| formula | space group | case | method | result |
|---|---|---|---|---|
| intermetallic TiTa₅ | P2₁/m | - | PBEsol+DMFT | largest long-lived d-shell local moment in the paramagnetic state 0.239 Bohr magnetons; largest equal-time local magnetic moment of any d shell 1.612 Bohr magnetons; m*/m_band 1.049 |
| 6H-zinc monosulfide | P6₃mc | Pd_Zn defect (site 3 of 3), substitution level 1/18 | PBEsol+DMFT | largest long-lived d-shell local moment in the paramagnetic state 0.650 Bohr magnetons; largest equal-time local magnetic moment of any d shell 1.021 Bohr magnetons |
| zirconium vanadium selenide ZrVSe₄ | P2₁ | - | PBEsol+DMFT | largest long-lived d-shell local moment in the paramagnetic state 1.273 Bohr magnetons; largest equal-time local magnetic moment of any d shell 2.078 Bohr magnetons |
| intermetallic MnFe₆Pt₂Ni | P4mm | Co_Fe defect (next to 8 Fe and 4 Ni), doped with 16.7% cobalt | PBEsol+DMFT | largest long-lived d-shell local moment in the paramagnetic state 2.488 Bohr magnetons; largest equal-time local magnetic moment of any d shell 2.750 Bohr magnetons |